Simulation summary

- bare Mo(110) slab, surface Mo atom (bonded to 10 Mo, and to O of the adsorbate; level with the adsorbate-free surface's top heavy atom; one of 2 alike) beside intact adsorbed hexafluoroacetylacetone (enol), adsorbed at an areal density of 0.89/nm²: RPBE ΔSCF on r2SCAN+rVV10 geometries (remark: its lab check passed, but had no case like this) Mo 3d5/2 BE (vs. EF, one-point calibration to experiment) 227.72 eV, Mo 3d5/2 binding energy shift relative to the substrate peak -0.18 eV